First-principles data

Calculations on a Na substitutional on Ca in Ca6Sn2NS in Fm-3m (substituted fraction x = 1/18) with DFT-r2SCAN yield an energy of substitution of 1.60 eV. With MACE-MPA-0+D3(BJ) (machine-learned potential), we obtain for an Au substitutional on Cd in rock-salt CdSe (substituted fraction x = 1/16) an energy of substitution of 1.40 eV. Calculations on a Fe substitutional on Ga in hexagonal InGaO3 in P63/mmc (substituted fraction x = 1/6) with DFT-r2SCAN (remark: doubtful: two programs disagree under PBEsol) yield an energy of substitution of 1.24 eV. With DFT-r2SCAN, we obtain for Bi substituting for Si in Cu2SiS3 in Cmc21 (1 in 6) an energy of substitution of 2.25 eV.